With HSE06 on r2SCAN geometries, we obtain for an In atom (bonded to 6 O; to 4 O without the defect; 2.63 Å from the defect) at interstitial H (charge +1; as a hydroxyl; nearest metals Zn at 2.6 Å, In at 2.6 Å, In at 2.7 Å, Ga at 3.3 Å and Ga at 3.6 Å) in low-density amorphous InGaZnO₄ (4.75 g/cm³) (remark: such values missed their lab check, which had only other elements; a learned potential made the glass; includes a lasting rearrangement of the glass) a ¹¹⁵In NMR quadrupolar coupling parameter C_Q of -171 MHz.
Calculations on an In atom (neighbours O at 2.17, 2.17, 2.23, 2.24, 2.27 and 2.62 Å; H at 2.00 Å; nearest metal In at 3.29 Å; 2.0 Å from the defect) at an O vacancy holding one H (charge +1; as H on metal; the missing O was bonded to 3 In; nearest metals In at 2.0 Å, In at 2.1 Å, In at 2.2 Å, In at 3.7 Å and In at 3.7 Å) in amorphous In-Ga oxide (In:Ga = 3:1) with DFT-r2SCAN (remark: such values missed their lab check, which had only other elements; a learned potential made the glass) yield a ¹¹⁵In NMR quadrupolar coupling parameter C_Q of 120 MHz and an asymmetry parameter η of the electric field gradient tensor of 0.79.